First-principles data

Q: What does dielectric-dependent range-separated hybrid r²SCAN give for F_S in a puckered SnS single layer without substrate (remark: one charge is never the lowest in HSE06 (negative U); such values missed their lab check)?
A: The (+1/0) level relative to the valence band maximum is 2.04 eV, the (+1/0) level's depth below the conduction band minimum is 1.04 eV, the (+1/0) transition level referenced to vacuum is -3.63 eV, the (0/-1) level relative to the valence band maximum is 1.94 eV, the (0/-1) level's depth below the conduction band minimum is 1.14 eV and the (0/-1) transition level referenced to vacuum is -3.73 eV.